According to LAK, a neutral Sn vacancy in SnSi2N4 [Cc] (28-atom cell, from the pure elements) (remark: doubtful: it includes the strain energy of another functional's geometry) has a ΔEf of 6.58 eV.

According to MACE-MPA-0 (machine-learned potential), a neutral Ti-site vacancy in Ti2Ru3Ga intermetallic [P4/mmm, #123] (relative to the pure elements, supercell of 24 atoms) has a ΔEf of 4.51 eV.

At the PET-OMAD-S (machine-learned potential) level, a neutral As-site vacancy (next to 2 Ca, 1 Hf and 3 Y) in calcium yttrium hafnium arsenide CaY2HfAs4 [P2/m, #10] (relative to the pure elements, supercell of 32 atoms) shows a ΔEf of 2.65 eV.

At the PBEsol level, a neutral Cl vacancy (site 2 of 3) in WCl4 [C2/m] (40-atom cell, Cl-rich) (remark: doubtful: it includes the strain energy of another functional's geometry) shows a ΔEf of 3.14 eV.